DFT results

LiTi2O4 spinel(310) slab
functional: r²SCAN
surface energy: 1.31 J/m2

Ga2SiS(102) slab [I-42d, no. 122]
functional: r²SCAN
surface energy: 0.82 J/m2